K<sub>2</sub>ZnSb<sub>4</sub> (space group I-42d); PBE; volume 35.3 Å³/atom
LiBiSe<sub>2</sub> (space group Fdd2), pair: Bi Li; PET-MAD, in a cluster expansion on structures that the potential relaxed and DFT didn't (remark: from a poor fit); ordering energy by a learned potential's cluster expansion 2 meV per atom
ScNi<sub>2</sub>B<sub>2</sub>C (space group I4/mmm); r2SCAN; volume 10.0 Å³/atom
BaIn<sub>2</sub>Pb<sub>2</sub> (space group I4/mmm); r2SCAN; formation energy -0.39 eV/atom